Computed values

With PET-MAD-S 1.6 (machine-learned potential), we obtain for Li2RaGeSe4 in I-42m (+1.6% biaxial strain in the (001) plane) a strain energy of 2.105 meV/atom and an average in-plane stress (tensile positive) of 0.824 GPa.